- polar orthorhombic (Pca21) ZrO2 with Ti on 6.25% of the cation sites, (001) film at +3% biaxial strain, one quasi-random Zr30Ti2O64 cell, single domain, axis 1 the long one and 3 along the polarization as counted from fluorite: LDA (remark: not checked against measurements) elastic tensor component C44 76 GPa, elastic tensor component C55 52 GPa, elastic tensor component C66 87 GPa
- Gd-doped polar orthorhombic HfO₂ (Pca2₁) with Gd on 6.25% of cation sites and charge-compensating vacancies on 1.56% of O sites, (111) film, -1% biaxial strain, Hf₃₀Gd₂O₆₃ SQS cell, single domain, axis 1 = long axis, axis 3 ∥ P (fluorite reference): GGA-PBEsol (remark: not checked against measurements) elastic tensor component C44 86 GPa, elastic tensor component C55 84 GPa, elastic tensor component C66 121 GPa
- ferroelectric orthorhombic (Pca2_1) HfO₂ with 3.12% uncompensated oxygen vacancies (per O site), single-domain (111)-oriented film, -2% biaxial strain, Hf₃₂O₆₂ supercell, axis 1 along the long axis, axis 3 along the polarization referenced to fluorite: r²SCAN (remark: not checked against measurements) elastic tensor component C44 100 GPa, elastic tensor component C55 104 GPa, elastic tensor component C66 147 GPa
- Y-doped ferroelectric orthorhombic ZrO₂ (Pca2_1, 12.5% of cation sites) with charge-compensating vacancies on 3.12% of the O sites and the dopants successively filling adjacent cation planes perpendicular to the a axis, zero stress, Zr₂₈Y₄O₆₂ supercell, single domain, axis 1 ∥ long axis, axis 3 ∥ P (fluorite reference): r²SCAN (remark: not checked against measurements; the polar phase is strongly distorted) elastic tensor component C44 59 GPa, elastic tensor component C55 56 GPa, elastic tensor component C66 86 GPa
- polar orthorhombic (space group No. 29) Hf₀.₅Zr₀.₅O₂ with Sn on 6.25% of cation sites and uncompensated V_O on 3.12% of the O sublattice, stress-free, one Hf₁₅Zr₁₅Sn₂O₆₂ SQS, monodomain, 1 = long axis, 3 = polarization direction with fluorite as the nonpolar reference: LDA (remark: not checked against measurements) elastic tensor component C44 83 GPa, elastic tensor component C55 89 GPa, elastic tensor component C66 113 GPa
- Y-doped polar orthorhombic ZrO₂ (Pca2₁) with Y on 6.25% of cation sites and charge-compensating vacancies on 1.56% of O sites, (111) film, -1% biaxial strain, Zr₃₀Y₂O₆₃ SQS cell, single domain, axis 1 = long axis, axis 3 ∥ P (fluorite reference): r2SCAN+rVV10 (remark: not checked against measurements) elastic tensor component C44 83 GPa, elastic tensor component C55 82 GPa, elastic tensor component C66 116 GPa
- Lu-doped polar orthorhombic Hf₀.₅Zr₀.₅O₂ (Pca2₁) with Lu on 6.25% of cation sites and charge-compensating vacancies on 1.56% of O sites, (001) film, 0% biaxial strain, Hf₁₅Zr₁₅Lu₂O₆₃ SQS cell, single domain, axis 1 = long axis, axis 3 ∥ P (fluorite reference): r2SCAN+rVV10 (remark: not checked against measurements) elastic tensor component C44 87 GPa, elastic tensor component C55 84 GPa, elastic tensor component C66 120 GPa
- o-Hf₀.₅Zr₀.₅O₂ (Pca2₁, polar), (011) film, -3% biaxial strain, Hf₁₆Zr₁₆O₆₄ SQS cell, single domain, axis 1 = long axis, axis 3 ∥ P (fluorite reference): r2SCAN+rVV10 (remark: not checked against measurements) elastic tensor component C44 88 GPa, elastic tensor component C55 105 GPa, elastic tensor component C66 150 GPa
- In-doped polar orthorhombic ZrO₂ (Pca2₁) with In on 6.25% of cation sites and charge-compensating vacancies on 1.56% of O sites, (111) film, +2% biaxial strain, Zr₃₀In₂O₆₃ SQS cell, single domain, axis 1 = long axis, axis 3 ∥ P (fluorite reference): r²SCAN (remark: not checked against measurements) elastic tensor component C44 73 GPa, elastic tensor component C55 45 GPa, elastic tensor component C66 87 GPa
- Ba-doped polar orthorhombic HfO₂ (Pca2₁) with Ba on 3.12% of cation sites and charge-compensating vacancies on 1.56% of O sites, (001) film, -2% biaxial strain, Hf₃₁BaO₆₃ SQS cell, single domain, axis 1 = long axis, axis 3 ∥ P (fluorite reference): LDA (remark: not checked against measurements) elastic tensor component C44 97 GPa, elastic tensor component C55 103 GPa, elastic tensor component C66 144 GPa
- La-doped polar orthorhombic ZrO₂ (Pca2₁) with La on 6.25% of cation sites and charge-compensating vacancies on 1.56% of O sites, (111) film, +1% biaxial strain, Zr₃₀La₂O₆₃ SQS cell, single domain, axis 1 = long axis, axis 3 ∥ P (fluorite reference): GGA-PBEsol (remark: not checked against measurements) elastic tensor component C44 73 GPa, elastic tensor component C55 64 GPa, elastic tensor component C66 94 GPa
- polar orthorhombic (Pca21) ZrO2 with uncompensated vacancies on 3.12% of the O sites, (001) film at -2% biaxial strain, Zr32O62 cell, single domain, axis 1 the long one and 3 along the polarization as counted from fluorite: r2SCAN+rVV10 (remark: not checked against measurements) elastic tensor component C44 90 GPa, elastic tensor component C55 100 GPa, elastic tensor component C66 145 GPa